Simulation summary

Sr5LaFeO8 (I4mm) / r²SCAN+U / largest atomic moment: 3.77 μB / magnetisation: 0.00 T / lead of parallel spins over the best other order: -276 meV per magnetic atom
K2B3H11 (Cm) / DFT (PBE) / volume: 12.1 Å³/atom
intermetallic NaTl3 (I4/mmm) / r2SCAN meta-GGA / density: 9.37 g/cm³ / energy above competing phases: 5 meV/atom / cohesive energy: 1.93 eV/atom / states at Fermi level: 0.50 per eV per atom
NaAl(CO3)2 (R-3) / r²SCAN+rVV10 / volume: 9.5 Å³/atom
Ba3La2Al2O7(O2)2 (I4/mmm) / r2SCAN meta-GGA / formation energy: -2.98 eV/atom
γ-manganese selenide / DFT (PBE) / formation energy: -0.43 eV/atom; vs observed: MnSe (cubic, Fm-3m): formation enthalpy = -149 kJ/mol (298 K)
vanadium rhenium oxide VReO6 (P1) / r²SCAN+rVV10 / net magnetic moment: 0.00 μB/atom
Sr2Cr(BO3)2 (C2/m) / r²SCAN+rVV10 / net magnetic moment: 0.00 μB/atom
Co2VO4 (I41/amd) / r²SCAN+rVV10 / volume: 10.1 Å³/atom
strontium cerium scandium oxide SrCeScO4 (Cmc21) / r²SCAN+U (remark: the magnetic order is undecided) / largest atomic moment: 0.93 μB / magnetisation: 0.11 T / lead of parallel spins over the best other order: 0.0 meV per magnetic atom
GdMgAl4 (F-43m) / r2SCAN meta-GGA / density: 4.09 g/cm³ / energy above competing phases: 51 meV/atom / cohesive energy: 3.61 eV/atom / states at Fermi level: 0.57 per eV per atom
titanium tin selenide Ti5Sn2Se12 (C2/m) / r²SCAN+rVV10 / formation energy: -1.09 eV/atom
potassium gold germanide K3AuGe4 (Pmmn) / HSE06 hybrid DFT / theoretical least direct gap: 1.29 eV
lithium magnesium aluminum silicide Li4Mg2AlSi (R-3m) / HSE06 hybrid DFT / formation energy: -0.17 eV/atom
rubidium peroxide (Immm) / G0W0 from r²SCAN / least direct gap by G0W0 from r2SCAN: 4.61 eV / excess of the least direct gap over the band gap by G0W0 from r2SCAN: 0.06 eV
cesium manganate (Cmc21) / r²SCAN+U / formation energy: -1.67 eV/atom
Magnéli phase tetravanadium heptoxide / r²SCAN+U / theoretical band gap: 0.28 eV; vs observed: band gap = 0.15 eV
double perovskite strontium copper tungstate / HSE06 hybrid DFT / net magnetic moment: 0.00 μB/atom
antifluorite dicalcium silicide, gap: HSE06, wavelength: 589, thickness: 500 / r2SCAN meta-GGA / theoretical Kane energy of the transition across the least direct gap: 1.00 eV
BaZrV2O8 (P-3m1) / r2SCAN meta-GGA / volume: 16.7 Å³/atom
lead lutetium silver fluoride PbLuAgF6 (Imm2) / HSE06 hybrid DFT / volume: 15.3 Å³/atom
ThPuTe2 (Fm-3m) / r2SCAN meta-GGA / density: 10.71 g/cm³ / energy above competing phases: 5 meV/atom / cohesive energy: 4.79 eV/atom
LiAuF4 (C2/c) / HSE06 hybrid DFT / theoretical least direct gap: 5.01 eV / density: 4.15 g/cm³ / energy above competing phases: -94 meV/atom
barium pernitride (I4/mmm) / r²SCAN+rVV10 / formation energy: -0.72 eV/atom; vs observed: BaN2 (C2/c): formation enthalpy = -41 kcal/mol (298 K)